| Crystal | Case | Theory | Remark | Result |
|---|---|---|---|---|
| *Ru(CH3) + *O → *Ru(CH2) + *OH on Ru(0001) | - | rev-vdW-DF2 | this method puts whole depositions too far uphill | reaction energy at infinite separation of the adsorbed species 0.65 eV |
| bimolecular surface reaction of MoCl4 and BH2 adsorbates to MoCl3 and BH2Cl adsorbates on the (110) face of molybdenum | - | r2SCAN+rVV10//rev-vdW-DF2 | this method puts whole depositions too far uphill | reaction energy at infinite separation of the adsorbed species 1.30 eV |
| iodine transfer from adsorbed Ta(NH)I2 to the N-terminated ε-TaN(10-11) surface to form adsorbed Ta(NH)I | - | rev-vdW-DF2 | this method puts whole depositions too far uphill | reaction energy at infinite separation of the adsorbed species -0.10 eV |
| Co(CH2CHCH2)(CO)* dissociation into Co(CO)* and CH2CHCH2* on the Co/Si-terminated CoSi2(110) surface | - | optB88-vdW//rev-vdW-DF2 | this method puts whole depositions too far uphill | reaction energy at infinite separation of the adsorbed species -1.18 eV |
| non-crystalline SiC hydrogenated to 42 at.% H (cell formula Si40C44H60) | reaction Si-H + HCl → Si-Cl + H2 of one molecule with one Si-H bond, at one 1.49 Å bond picked for a low transition state and for a low product, with the attacked Si bonded to 1 H and 3 C, and the leaving H to 1 Si | r2SCAN on r2SCAN+rVV10 geometries | the same calculation in r2SCAN+rVV10 missed its lab check on reaction energies; the glass is a bond-switching model | E(reacted glass) + E(gas-phase by-product) − E(pristine glass) − E(gas-phase reactant) -0.91 eV |
| reaction Al(CH3CH(CH2)CH3)2(iPr-amd)* → Al(CH3CH(CH2)CH3)(iPr-amd)* + CH3CH(CH2)CH3* on Al/Ni-terminated NiAl(110) | iPr-amd: N,N'-diisopropylacetamidinate | RPBE//rev-vdW-DF2 | this method puts whole depositions too far uphill | reaction energy at infinite separation of the adsorbed species 0.39 eV |
| amorphous HfO2 with 6.7 OH per nm², carrying the product of MoOCl4 → MoOCl3* + Cl* | reaction MoOCl3* + H2 → MoHOCl2* + HCl, 1.19 nm² cell | r2SCAN+rVV10 | not checked against measurements; one patch of a glass that a learned potential made; other bonds change too; the precursor's own reaction is doubtful; the reference surface relaxed to a lower form | E(adsorbed products) − E(separated reactants) 0.62 eV; energy of the separated products relative to the separated reactants 0.99 eV; reaction energy for desorption of the gaseous product 0.37 eV |
| reaction Al(iPr-amd)(C2H5)* → Al(C2H5)* + iPr-amd* on Al-terminated θ-CuAl2(001) | iPr-amd: N,N'-diisopropylacetamidinate | rev-vdW-DF2 | this method puts whole depositions too far uphill | reaction energy at infinite separation of the adsorbed species 0.14 eV |
| elementary step Al(C2H5)3F* + TaF4* → Al(C2H5)2F* + Ta(C2H5)F4* on Al-terminated Al3Ta(110) | - | rev-vdW-DF2 | this method puts whole depositions too far uphill | reaction energy at infinite separation of the adsorbed species -0.35 eV |
| the reaction HCN* → CN* + H* on Co/Si-terminated CoSi(100) | - | RPBE//rev-vdW-DF2 | not checked against measurements | reaction energy at infinite separation of the adsorbed species 0.09 eV |
| SiH3SiH2SiH2(a) → SiH2SiH2(a) + SiH3(a) at the Si-terminated NiSi2(111) surface | - | RPBE//rev-vdW-DF2 | not checked against measurements | reaction energy at infinite separation of the adsorbed species -0.76 eV |
| Ti(NH3)F3* dissociation into TiF3* and NH3* on the N/Ti-terminated TiN(100) surface | - | r2SCAN+rVV10//rev-vdW-DF2 | this method puts whole depositions too far uphill | reaction energy at infinite separation of the adsorbed species 0.40 eV |
| dissociation of adsorbed HCOOH into adsorbed CHOH and O on Rh(211) | - | RPBE//rev-vdW-DF2 | not checked against measurements | reaction energy at infinite separation of the adsorbed species 0.02 eV |
| dissociation of adsorbed CNC(CH3)(O)NC into adsorbed CNC(CH3)NC and O on Ni(111) | - | rev-vdW-DF2 | not checked against measurements | reaction energy at infinite separation of the adsorbed species -1.42 eV |
| glassy Zr2Al2O7 | reaction Zr-O + H2O → Zr-OH + H-O of one molecule with one Zr-O bond, at one 2.38 Å bond picked as typical, with the attacked Zr bonded to 7 O, and the leaving O to 1 Al and 3 Zr at angles of 87°, 90° and 129° to the bond | rev-vdW-DF2 on r2SCAN+rVV10 geometries | the same calculation in r2SCAN+rVV10 missed its lab check on reaction energies; a learned potential made the glass; other bonds change too; the search is unsure in glasses with a metal; the molecule splits at another bond first; the attacked bond doesn't fully break | reaction energy relative to the gas-phase molecule and the pristine glass (negative = exothermic) 1.58 eV |
| Al(C2H5)Br(a) → AlBr(a) + C2H5(a) at the Al-terminated Al3Ti(110) surface | - | r2SCAN+rVV10//rev-vdW-DF2 | this method puts whole depositions too far uphill | reaction energy at infinite separation of the adsorbed species 0.51 eV |